{"compound": "the gas-phase dissociation AsH(OMe) → As(OMe) + H", "method": "B2GP-PLYP-D3(BJ)//ωB97X-D3(BJ)", "remark": "not checked against measurements", "bond dissociation energy at 0 K [eV]": 2.75}
{"compound": "the gas-phase dissociation NbFCl4 → NbCl4 + F", "method": "PBE0-D3(BJ)//ωB97X-D3(BJ)", "remark": "not checked against measurements", "bond dissociation energy at 0 K [eV]": 4.41}
{"compound": "gas-phase Sb(CF3)2 fragmentation yielding Sb(CF3) and CF3", "method": "ωB97M-V//ωB97X-D3(BJ)", "remark": "not checked against measurements", "bond dissociation energy at 0 K [eV]": 2.24}
{"compound": "gas-phase dissociation SiI(OMe)3 → Si(OMe)3 + I", "method": "ωB97M-V//ωB97X-D3(BJ)", "remark": "not checked against measurements", "bond dissociation energy at 0 K [eV]": 3.62}